Calculated properties

Q: What does rev-vdW-DF2 give for CuInAg (space group I4mm) (in the CuInSn lattice)?
A: The electronic DOS in a window of about ±0.2 eV centered on the Fermi energy is 0.344 states/eV per atom.